TaNiGa in P-62m, hexagonal; r²SCAN; density of states within about 0.2 eV of the Fermi level: 0.413 states/eV per atom
Hf2ZrRu3Co3Al3 in Imm2, orthorhombic; r2SCAN+rVV10 (remark: doubtful: the gap is so narrow that the bands may be crossed or inverted); computed band gap: 0.07 eV
Co2Ni in I41/amd; mBEEF; density of states within about 0.4 eV of the Fermi level: 0.849 states/eV per atom; spin polarisation near the Fermi level: -68.58 %; largest spin moment on one atom: 1.916 μB
SrZn4Ge3 in P4/mmm, tetragonal, neutral Sr monovacancy, 32-atom cell, from the pure elements; PET-MAD-S 1.6 (machine-learned potential); formation energy: 2.57 eV
ordered GeSe0.25Te0.75 in P2/c, monoclinic, (110) face, 10.4 Å film; optB86b-vdW (remark: doubtful: it includes the strain energy of another functional's geometry); surface energy: 0.40 J/m2
Ba2Sr3Pd in Immm; GGA-PBEsol; density of states within about 0.2 eV of the Fermi level: 0.989 states/eV per atom
InAl2Ga2BP6 in Cm, monoclinic; GGA-PBEsol; electron effective mass: 0.24 m_e
Mg5Ga4Al4 in I4/m, tetragonal, (110) face, 7.7 Å film; r²SCAN (remark: doubtful); density of states within about 0.2 eV of the Fermi level: 0.333 states/eV per atom